Simulation summary

- Y-Pt-In compound YPt₄In₆ (space group I4̄2m): r2SCAN Re(ε) at 633 nm 17, imaginary part of the dielectric constant at a wavelength of 633 nm 18
- Hf2InAl (space group P4/mmm): r2SCAN Re(ε) at 633 nm 0.50, imaginary part of the dielectric constant at a wavelength of 633 nm 16
- Sc-Pd compound Sc₅Pd₃ (space group P6₃/mcm): r2SCAN Re(ε) at 633 nm -6.2, imaginary part of the dielectric constant at a wavelength of 633 nm 16
- Ti-Ru-Cu compound Ti₃RuCu₂ (space group P4/mmm): r2SCAN Re(ε) at 633 nm 2.5, imaginary part of the dielectric constant at a wavelength of 633 nm 18
- SrCu9Ga4 (space group I4/mcm): r2SCAN Re(ε) at 633 nm -5.5, imaginary part of the dielectric constant at a wavelength of 633 nm 13
- VCuSi2 (space group P4/nmm): r2SCAN Re(ε) at 633 nm 13, imaginary part of the dielectric constant at a wavelength of 633 nm 28
- Li-Pd-Be compound LiPd₆Be₅ (space group Immm): r2SCAN Re(ε) at 633 nm -6.1, imaginary part of the dielectric constant at a wavelength of 633 nm 15
- La3RuAg2 (space group Immm): r2SCAN Re(ε) at 633 nm -5.2, imaginary part of the dielectric constant at a wavelength of 633 nm 19
- Sr2Pt3AuGa4 (space group P-4m2): r2SCAN Re(ε) at 633 nm -10, imaginary part of the dielectric constant at a wavelength of 633 nm 16
- Mg-Co-Ga compound Mg₂Co₃Ga (space group P6₃/mmc): r2SCAN Re(ε) at 633 nm -5.3, imaginary part of the dielectric constant at a wavelength of 633 nm 14
- Ti₆C₄Bi (space group Cmcm): r2SCAN Re(ε) at 633 nm 6.3, imaginary part of the dielectric constant at a wavelength of 633 nm 17
- iridium boride Ir₂B₃ (space group P6₃/mmc): r2SCAN Re(ε) at 633 nm -0.41, imaginary part of the dielectric constant at a wavelength of 633 nm 17
- strontium rhodium antimonide Sr₂Rh₃Sb₂ (space group C2/m): r2SCAN Re(ε) at 633 nm 1.2, imaginary part of the dielectric constant at a wavelength of 633 nm 13
- Nb-Pd-Ag compound NbPd₆Ag (space group P4/mmm): r2SCAN Re(ε) at 633 nm -3.1, imaginary part of the dielectric constant at a wavelength of 633 nm 42
- Ni-Rh-Pt compound NiRhPt₆ (space group P4/mmm): r2SCAN Re(ε) at 633 nm -21, imaginary part of the dielectric constant at a wavelength of 633 nm 29
- Hf-Ni-Pd-Al compound Hf₂NiPd₃Al₂ (space group P3m1): r2SCAN Re(ε) at 633 nm 3.6, imaginary part of the dielectric constant at a wavelength of 633 nm 9.0
- Sc-Pd-Bi compound Sc₂Pd₉Bi (space group P4/mmm): r2SCAN Re(ε) at 633 nm 10, imaginary part of the dielectric constant at a wavelength of 633 nm 29
- Mo-Rh-Ga compound MoRh₅Ga₄ (space group P4/mmm): r2SCAN Re(ε) at 633 nm 2.4, imaginary part of the dielectric constant at a wavelength of 633 nm 22
- CaPd4ZnAl2 (space group R-3m): r2SCAN Re(ε) at 633 nm -6.8, imaginary part of the dielectric constant at a wavelength of 633 nm 11
- Pd₈Sb₂S (space group C2/m): r2SCAN Re(ε) at 633 nm -1.8, imaginary part of the dielectric constant at a wavelength of 633 nm 15
- Y-Pd-Zn compound YPd₂Zn₅ (space group Immm): r2SCAN Re(ε) at 633 nm -19, imaginary part of the dielectric constant at a wavelength of 633 nm 11
- Ti3MoZn (space group Cmcm): r2SCAN Re(ε) at 633 nm -3.5, imaginary part of the dielectric constant at a wavelength of 633 nm 29
- Ti-Ru-Cu compound Ti₂RuCu (space group P4/mmm): r2SCAN Re(ε) at 633 nm 6.8, imaginary part of the dielectric constant at a wavelength of 633 nm 21
- Y-Sn compound YSn₅ (space group Pmmn): r2SCAN Re(ε) at 633 nm -22, imaginary part of the dielectric constant at a wavelength of 633 nm 39